At the DFT (PBEsol) level, the solute element Mn at the (100)-oriented free surface of copper in Fm-3m (Mn adsorbed on the terrace of unreconstructed stepped (9 -1 1), with 11.4 Å terraces and step edges parallel to [011], one adatom every 7.6 Å along the step direction) shows a Δz above the unrelaxed top layer of the terrace of 1.66 Å and a d$_{min}$(Mn-Cu) of 2.46 Å.
According to DFT (PBEsol), the solute element Sn at the (0001)-oriented free surface of elemental ruthenium in P6$_3$/mmc (substitutional Sn on a mid-terrace top-layer Ru site, one every 8.1 Å along the step direction, B-type step (close-packed, triangular microfacet), unreconstructed stepped (01-19) surface with alternating A/B steps and terraces averaging 10.5 Å wide) has a Δz above the unrelaxed top layer of the terrace of 0.36 Å and a d$_{min}$(Sn-Ru) of 2.80 Å.